Simulation summary

We ran rev-vdW-DF2 on Co(iPr-dad)2 adsorbed on Al/Co-terminated CoAl(110) (iPr-dad: 1,4-diisopropyl-1,4-diazabutadiene) and found that its change in zero-point energy upon adsorption is -0.05 eV, its net charge of the adsorbed species by Bader analysis is -0.89 e, its change in work function due to adsorption of one adsorbate per 1.6 nm² is -1.51 eV and its highest harmonic wavenumber of the adsorbate is 3087 cm⁻¹. We ran r²SCAN+rVV10 on the reaction H* + H* → H2(g) (recombinative desorption) at two bonded surface atoms (Ga-H and As-H) on otherwise adsorbate-free Al$_{0.5}$Ga$_{0.5}$As(110) surface (lateral cell area of 1.36 nm²) (remark: one random arrangement of the alloy) and found that its Bader partial charge of the reacting arsenic atom at the transition state is -0.55 e and its Bader partial charge of the reacting gallium atom at the transition state is 0.80 e. When C on N's site in a stack of orthorhombic Hf0.5Zr0.5O2 between TiN(111) electrodes with 5.6 more O per nm² (1.1 Å inside the electrode from interface 1, at a site bonded to 6 Ti, 6.3×10¹³ per cm²) is calculated with DFT (r2SCAN) (remark: one site in one model; not checked against measurements), the formation energy E$_{form}$ at the metal electrode's Fermi level (chemical potentials from graphite and the N$_{2}$ molecule) is 1.55 eV. We ran PBE0-D3(BJ) on gaseous MoOBr and found that its Mo-Br bond length (central atom to ligand) is 2.425 Å, its Mo-O bond length (central atom to ligand) is 1.661 Å, its q$_{IAO}$(Mo) of the central atom is 0.93 e and its q$_{Bader}$ of the central Mo is 1.38 e. We ran scalar-relativistic r²SCAN on the barium–thallium neutral-atom pair in isolation (lowest-energy state found, separate α and β spatial orbitals) and found that its net number of unpaired electrons at 0.4 Å is 1, its net number of unpaired electrons at 0.45 Å is 1, its net number of unpaired electrons at 0.5 Å is 1, its net number of unpaired electrons at 0.6 Å is 1, its net number of unpaired electrons at 0.7 Å is 5 and its net number of unpaired electrons at 0.8 Å is 3. When the aqueous cleavage of the Ga-N bond of GaCl2(H2O)-NH2 (a cluster model of GaN) by H3PO4 (3 further explicit waters, etchant at 1 mol/L, a path on which the metal first binds the new group) is calculated with ωB97M-V/SMD//B3LYP-D4 (remark: this method missed its lab check; the metal has fewer neighbors than in many solids, so may react far more easily than its film; the metal may hold too few waters; ωB97M-V's barriers on metals are below measured ones), the effective activation Gibbs energy at 25 °C (maximum rise above the lowest preceding minimum, reactants included) is 59.4 kJ/mol and the base-10 logarithm of the per-bond Eyring rate in s⁻¹ at 25 °C and an etchant concentration of 1 mol L⁻¹ is 2.4. We ran LC-ωPBE-D3(BJ)/SMD//B3LYP-D4 with no outer waters on the aqueous conversion of [Cu(C4H3O6)(H2O)3]⁻ (square pyramidal, doublet, ligand bound by 1 alcohol O and 1 carboxyl O, protonated at alcohol O) to [Cu(C4H4O6)(OH)(H2O)]⁻ (square pyramidal, doublet, ligand bound by 1 alcohol OH and 2 carboxyl O, protonated at alcohol O and coordinated alcohol O) (balanced by liquid water; ligand, in any protonation state: L-tartrate) (remark: not checked against measurements) and found that its standard-state Gibbs free energy change (25 °C) is -5.8 kJ/mol. We ran RPBE on H$_{2}$O adsorbed on bare Ti-terminated TiN(111) (coverage 1.08 per nm², reacted: split into OH (on Ti) and H (on Ti), 1 O-H bond opened) (remark: the same calculation in r2SCAN+rVV10 missed its lab check; the slab's magnetism is unchecked; other products may be lower) and found that its reactive adsorption energy relative to the gas-phase molecule (negative = exothermic) is -3.26 eV. When the reaction Ru(EtCp)2 → C14H17Ru* + H* (by C-H scission; Ru(EtCp)2 = bis(ethylcyclopentadienyl)ruthenium) at a full inhibitor layer of aniline (bound by aniline → C6H6N* + ½ H2; 2.0 per nm²) on bare Co(0001) (1.47 nm² cell, gas at 10 Pa) is calculated with transition-state theory on r²SCAN+rVV10 (remark: not checked against measurements; assumes that the H is carried off; the inhibitors move aside, over an unknown barrier; with estimated vibrations), the log₁₀ of the net reaction rate per surface site (s⁻¹) at 150 °C, side reactions ignored is -5.8, the log₁₀ of the net reaction rate per surface site (s⁻¹) at 250 °C, side reactions ignored is -5.0 and the log₁₀ of the net reaction rate per surface site (s⁻¹) at 350 °C, side reactions ignored is -4.3. When AlMe3 adsorbed on bare 4H-SiC(11-20) (molecularly adsorbed at 0.93 per nm²) is calculated with HSE06-D3//r²SCAN+rVV10 (remark: the same calculation in r2SCAN+rVV10 missed its lab check; counts from the monomer, though the vapour can be largely dimers), the E$_{slab}$+ads − E$_{slab}$ − E$_{ads}$,free is -3.58 eV. When an O atom (bonded to 3 In and 1 Ga at 1.87 to 2.30 Å) in amorphous In-Ga oxide (In:Ga = 1:1) (defect-free, quenched sample 1) is calculated with LAK on r²SCAN geometries (remark: such values missed their lab check; a learned potential made the glass), the ¹⁷O quadrupolar coupling constant C_Q is -1.68 MHz. We ran r²SCAN-D4//ωB97X-D3(BJ) on the gas-phase dissociative electron attachment e⁻ + SnH3(NHMe) → SnH3 + NHMe⁻ (remark: not checked against measurements) and found that its thermochemical threshold E$_{th}$(0 K) is 2.29 eV. We ran r²SCAN+rVV10//rev-vdW-DF2 on the reaction iPr-dad* → 2 CH3CH(CH3)NCH* on Ni(111) (iPr-dad: 1,4-diisopropyl-1,4-diazabutadiene) (remark: not checked against measurements) and found that its ΔE of reaction with adsorbates at infinite separation is 0.08 eV. We ran DFT (r2SCAN) on the $\mathrm{N_{O}}$–$\mathrm{H_{i}}$ center in monoclinic zirconium dioxide (P2$_{1}$/c) (charge 0, at a 3-fold site of O, C1 symmetry, atom: the defect's N, with 1 H, 3 Zr and 2 O as neighbours) and found that its largest wavenumber from the one-atom partial Hessian (rest of the lattice frozen) is 899 cm⁻¹, its Einstein wavenumber along the intermediate principal axis (all other atoms fixed) is 695 cm⁻¹ and its single-atom vibrational frequency in the softest direction with all other atoms frozen is 513 cm⁻¹. We ran transition-state theory on r²SCAN+rVV10 on the reaction [C8H17O3P]H* + MoCl5 → [C8H17O3P]MoCl4* + HCl at a full inhibitor layer of octylphosphonic acid (bound by OctPO3H2 + NH2* → PC8H18O3* + NH3; 4.3 per nm²) on non-crystalline Si$_{3}$N$_{4}$ with 4.3 surface NH$_{2}$ and 4.3 surface NH per square nanometer (supercell area 1.16 nm², p$_{gas}$ = 10 Pa) (remark: not checked against measurements; a chelated product may be lower; from a constrained structure, not a true saddle; its edge-sharing tetrahedra may be unusually reactive; one patch of a glass that a learned potential made; the products lie above the transition state; the slab has a lower form; with estimated vibrations) and found that its log₁₀ of the net reaction rate per surface site (s⁻¹) at 250 °C, side reactions ignored is -18.1, its log₁₀ of the net reaction rate per surface site (s⁻¹) at 400 °C, side reactions ignored is -14.5 and its log₁₀ of the net reaction rate per surface site (s⁻¹) at 550 °C, side reactions ignored is -12.2. When gaseous AlCl(NH2)2 (name: diamidochloroaluminium) is calculated with binary-encounter-Bethe (BEB) theory on Hartree-Fock orbitals with an ωB97M-V threshold (remark: not checked against measurements), the total electron ionization (EI) cross-section maximum is 10.8 Å² and the electron energy at the ionization cross section maximum is 72 eV. We ran CCSD(T)//ωB97X-D3(BJ) on the gas-phase dissociative electron attachment e⁻ + HfCpMe2 → HfMe2⁻ + Cp (remark: not checked against measurements) and found that its thermochemical threshold E$_{th}$(0 K) is 3.99 eV. We ran scalar-relativistic LDA on the arsenic–antimony neutral-atom pair in isolation (lowest potential curve found, separated-atom asymptote set to zero) (remark: not checked against measurements) and found that its E$_{int}$ at R = 2.2 Å is -4.599 eV. We ran DD-RSH-CAM on the point defect $\mathrm{Sb_{Se}}$ in alpha-arsenic selenide (occupying 4e with 2 As neighbours at an average 2.45 Å) (remark: a further charge may be stable; this method missed its lab check) and found that its lowest stable net charge is -1 e. We ran HSE06 ΔSCF on r²SCAN geometries on the $\mathrm{V_{O}}$–$\mathrm{H_{i}}$ center in monoclinic hafnia (charge +1, on the O site with 3 Hf at 2.04 to 2.14 Å, atom: O with 4 Hf at 2.13 to 2.30 Å, 2.4 Å from the defect) (remark: such values missed their lab check; the H fills the vacancy) and found that its O 1s binding energy shift with respect to the corresponding site in the pristine bulk is 0.46 eV and its O 1s BE shift referenced to the mean over O sites in the pristine host is 0.72 eV. We ran r²SCAN+rVV10 on the band of the scissor of NH2 bonded to Si (2 modes per cell) at the reacting site after the step N-H* + SiMe3(NMe2) → N-SiMe3* + HNMe2 on (NH$_{2}$ + H)/Si(100)-(2×1) with one pair on every dimer and all pairs oriented alike along the row (A$_{cell}$ = 1.2 nm²) (remark: the product may have lower forms) and found that its min. harmonic freq. in the band is 1565 cm⁻¹ and its harmonic wavenumber of the highest mode in the band is 1571 cm⁻¹. When the etch step *MoO + *F → MoOF(g) (the Mo is an adatom, and takes F from the terrace) on (110) surface of molybdenum carrying 3.6 F per nm² on the terrace (A = 1.12 nm² per surface cell) is calculated with rev-vdW-DF2//r²SCAN+rVV10 (remark: not checked against measurements; the open-shell product is less sure), the largest cumulative energy rise from any state to a later one on the reaction and desorption pathway is 5.42 eV. We ran DFT (r2SCAN) on Ge (Fd-3m) with B on 0.463% of the Ge sites (2.0×10²⁰ cm⁻³) (periodic array of neutral dopants, at the undoped r2SCAN lattice) and found that its direction-averaged linear strain of the lattice at zero stress is -0.151 % and its ratio of linear lattice strain to dopant concentration, ε/N is -7.47 Å3. When a C atom (bonded to 3 H and N; one of 4 alike) of intact adsorbed SiMe2(NMe2)2 on bare (111)-oriented rhodium surface (areal coverage of 1.01 per square nanometer) is calculated with r²SCAN ΔSCF on r²SCAN+rVV10 geometries (remark: its lab check passed, but had no case like this), the Fermi-referenced C 1s XPS binding energy calibrated to a single measured peak is 285.71 eV.